| compound | space group | case | theory | remark | result |
|---|---|---|---|---|---|
| AsGaIn$_{5}$PSb$_{4}$ | Cm | - | PET-MAD-S 1.6 (machine-learned potential) | - | volume 31.1 Å³/atom |
| BaPRu$_{2}$Si | I4mm | - | DFT (PBEsol) | - | resistivity times mean free path, ρλ (in the basal plane) 24.88 10⁻¹⁶ Ω m²; resistivity times mean free path, ρλ (along c) 13.16 10⁻¹⁶ Ω m²; Poisson's ratio (Hill average) 0.212; longitudinal speed of sound in a polycrystal 4.824 km/s; transverse speed of sound in a polycrystal 2.918 km/s; elastic Debye temperature 358.1 K |
| LiNbSe$_{3}$ | R3c | - | HISS+SOC | - | calculated band gap 1.30 eV |
| CN$_{2}$Ta$_{3}$Zr$_{3}$ | P3m1 | - | r²SCAN-L | - | volume 14.9 Å³/atom |
| HfN$_{2}$Zn | I-42d | - | DD-r²SCANH | - | calculated band gap 3.54 eV |
| GaIn$_{3}$P$_{3}$Sb | R3m | -3% [1-100] uniaxial strain | r2SCAN meta-GGA | without LO-TO splitting | highest zone-center phonon frequency 356 cm-1 |
| LiSbS | C2/m | at 3 GPa | r2SCAN meta-GGA | without LO-TO splitting | highest zone-center phonon frequency 426 cm-1 |
| AgGa$_{2}$Ti$_{2}$Zn | P-6m2 | at a pressure of 12 GPa | PBEsol+DMFT | - | calculated band gap 0.00 eV |
| NiO$_{2}$Zn | Pmmm | - | SevenNet-0 (machine-learned potential) | - | bulk modulus 179 GPa |
| BaI$_{10}$La$_{2}$Sr | C2 | - | r2SCAN meta-GGA | - | density 5.197 g/cm³; mean distance to the nearest neighbour 3.334 Å; lattice constant a 6.441 Å; lattice constant b 22.16 Å; lattice constant c 7.958 Å; β of the conventional cell 94.49 ° |
| CsLi$_{2}$O$_{4}$RbZn$_{2}$ | C222 | +2% [001] uniaxial strain | r2SCAN meta-GGA | - | volume 14.8 Å³/atom |
| TiAl5 | C2/m | - | HSE06 hybrid DFT | - | density of states within about 0.2 eV of the Fermi level 0.461 states/eV per atom |